{"formula": "Pb₄S₃Se", "sg": "Cmmm", "case": "neutral Pb vacancy (site 2 of 4), pure-element reservoirs, 32-atom supercell", "xc": "r2SCAN", "formation energy E_f [eV]": 2.7}
{"formula": "ScNi2Al3", "sg": "P63/mmc", "case": "neutral Al vacancy (4-fold site), 48-atom cell, from the pure elements", "xc": "HSE06", "remark": "doubtful: it includes the strain energy of another functional's geometry", "formation energy E_f [eV]": 1.7}
{"formula": "PdSnSe₄", "sg": "C2/m", "case": "isolated sheet, 2L", "xc": "rVV10", "ionization potential [eV]": 5.7}
{"formula": "Mg₁₄MnBi", "sg": "P-6m2", "case": "neutral Mn antisite on the Mg site (next to 12 Mg), pure-element reservoirs, 32-atom supercell", "xc": "PBEsol", "formation energy E_f [eV]": 0.9}
{"formula": "Sc₂ZrPd", "sg": "P4/mmm", "xc": "HISS", "density of states N(E) averaged over approximately EF ± 0.2 eV [states/eV per atom]": 0.800, "Fermi-surface average of vF [10⁵ m/s]": 3.472}
{"formula": "vysotskite (palladium monosulfide)", "xc": "PET-MAD-S 1.6 (machine-learned potential)", "formation energy per atom [eV atom⁻¹]": -0.5, "measured": "formation enthalpy = -75 kJ/mol"}
{"formula": "CaPd₄P₂(001) slab", "sg": "P4₂/mnm", "case": "7.4 Å thick film", "xc": "HSE06", "remark": "doubtful: it includes the strain energy of another functional's geometry", "γ_surf [J/m²]": 1.3}
{"formula": "Ni4Zn", "sg": "I4/m", "case": "(110) surface, 11.7 Å film", "xc": "PBEsol", "density of states N(E) averaged over approximately EF ± 0.2 eV [states/eV per atom]": 1.428, "spin polarization near EF [%]": -61.98, "maximum spin magnetic moment on a single atom [μB]": 0.556}
{"formula": "Pd2Ge", "sg": "P31m", "case": "Pt substituting for Ge (site 2 of 2), 1 in 9", "xc": "r2SCAN+D3(BJ)+SOC", "remark": "doubtful: it includes the strain energy of another functional's geometry", "ΔE_sub [eV]": 2.0}
{"formula": "AgMnSe₂", "sg": "P-3m1", "xc": "PBEsol", "bulk elastic modulus [GPa]": 76}
{"formula": "LaAg₂Zn₂(100) slab", "sg": "I4/mmm", "case": "4.3 Å thick film", "xc": "HSE12s", "density of states N(E) averaged over approximately EF ± 0.2 eV [states/eV per atom]": 0.763}
{"formula": "Zr₃RhCo₂Ga₃(10-10) slab", "sg": "P-62m", "case": "18.0 Å thick film", "xc": "HSEsol", "density of states N(E) averaged over approximately EF ± 0.2 eV [states/eV per atom]": 0.507}
{"formula": "CrPdAs(010) slab", "sg": "Pnma", "case": "5.7 Å thick film", "xc": "HSE06", "density of states N(E) averaged over approximately EF ± 0.2 eV [states/eV per atom]": 0.424, "spin polarization near EF [%]": -4.54, "maximum spin magnetic moment on a single atom [μB]": 3.841}
{"formula": "BaPt₂Ga₂", "sg": "I4/mmm", "case": "K-for-Ba substitution, site fraction 1/5", "xc": "PET-MAD-S 1.6 (machine-learned potential)", "ΔE_sub [eV]": 1.8}
{"formula": "MgMnC₂O₆", "sg": "R-3", "case": "neutral Mn vacancy, 40-atom supercell", "xc": "PBEsol+SOC", "net magnetic moment of the simulation cell (spin only) [μB]": 13, "maximum spin magnetic moment on a single atom [μB]": 4.359, "magnitude of the largest atomic orbital magnetic moment [μB]": 0.014}
{"formula": "Ti₂TaMo₃", "sg": "P3m1", "case": "neutral Ti antisite on the Ta site, pure-element reservoirs, 36-atom supercell", "xc": "SevenNet-l3i5 (machine-learned potential)", "formation energy E_f [eV]": -0.2}
{"formula": "ScPd₁₄Au", "sg": "P4/mmm", "case": "neutral Pd vacancy (site 2 of 5), 32-atom supercell", "xc": "PBEsol", "density of states N(E) averaged over approximately EF ± 0.4 eV [states/eV per atom]": 1.257}
{"formula": "W₃Mo₃Pt₂", "sg": "P4mm", "case": "Pd-for-Pt substitution (next to 4 Mo and 8 W), site fraction 1/8", "xc": "optB88-vdW", "density of states N(E) averaged over approximately EF ± 0.4 eV [states/eV per atom]": 0.834}
{"formula": "Ba₂Au₄AgGa₃", "sg": "P-4m2", "xc": "MS0", "density of states N(E) averaged over approximately EF ± 0.4 eV [states/eV per atom]": 0.476}
{"formula": "Ga₄PAs₂Sb", "sg": "I-4", "xc": "SCAN", "effective mass of electrons [m_0]": 0.04}
{"formula": "SrB₂F₈", "sg": "C2/m", "case": "Zn-for-B substitution, site fraction 1/8", "xc": "DD-r2SCANH", "calculated largest gap near EF [eV]": 8.728, "net magnetic moment of the simulation cell (spin only) [μB]": 1, "maximum spin magnetic moment on a single atom [μB]": 0.380}
{"formula": "SrPd2As2P2", "sg": "Immm", "xc": "OFR2", "volume per atom [Å³/atom]": 21}
{"formula": "Cs3Rb3Bi2", "case": "(11-20) film, about 10 Å thick, with Na for the outermost Cs", "xc": "vdW-DF3-opt2", "calculated VBM–CBM gap [eV]": 0.0}
{"formula": "Hf₃Zr₂S₂Se₈", "sg": "Cm", "case": "isolated sheet, 1 monolayer", "xc": "r2SCAN+D3(BJ)", "calculated VBM–CBM gap [eV]": 1.0}